Computed values

Within DFT (PBEsol), YLuNb2O8 (Cm) is found to have a static dielectric constant of 57.1.

AsK2Li4Sb (#25) was studied in DFT (PBEsol) (remark: doubtful), where its static dielectric constant equals 11.7.

As measured, O2Te (P41212) has a static permittivity of 23.4 (single crystal, 298 K). Within DFT (r2SCAN), O2Te (#43) is found to have a static dielectric constant of 17.2.

CaINSr (#186) was studied in r2SCAN+D4, where its static dielectric constant equals 13.8.

Within DFT (r2SCAN), Cu4Zn2Si2Se5S3 (P1) (+2.25% shear strain between [001] and [100]) (remark: doubtful) is found to have a static dielectric constant of 9.6.

ordered Ba0.5Sr0.5O2 (#65) (-0.5% (100) biaxial strain) was studied in r2SCAN+D4, where its static dielectric constant equals 17.6.

H2NNa (#59) was studied in DFT (PBEsol), where its static dielectric constant equals 23.2.

Within DFT (PBEsol), Bi2In2OS5 (#1) is found to have a static dielectric constant of 39.1.

Within DFT (r2SCAN), Hf2N3Na (#164) is found to have a static dielectric constant of 32.8.

Within r2SCAN+D3(BJ)-ATM, CdMg2Se2Te (#4) is found to have a static dielectric constant of 7.8.

O12WY6 (#148) (+3% (11-20) biaxial strain) was studied in DFT (PBEsol), where its static dielectric constant equals 27.0.

Within DFT (r2SCAN), lithium niobite (LiNbO2) (-2% (10-10) biaxial strain) is found to have a static dielectric constant of 13.9.

Experiment gives unstrained SrHfO3 (Pnma) a static permittivity of 28 (single crystal). Within DFT (PBEsol), SrHfO3 (Cmcm) (+2% biaxial strain in the (001) plane) is found to have a static dielectric constant of 49.6.

Experiment gives unstrained Mg2TiO4 (phase not stated) a static permittivity of 14 (ceramic, approximate value). Mg2TiO4 (P-3m1) (+3% shear strain between [1-100] and [0001]) was studied in DFT (PBEsol), where its static dielectric constant equals 10.0.

Within DFT (PBEsol), 3R β-CCuNS is found to have a static dielectric constant of 5.7.

NaS (P-1) was studied in DFT (r2SCAN), where its static dielectric constant equals 6.2.